{"compound": "orthorhombic IrSi2Y", "space_group": "Immm", "system": "(0 0 1) face, outermost layer a half layer of Y, subsurface 2 Si", "method": "r2SCAN", "outer atoms move out from slab middle (Y) [Å]": -0.31}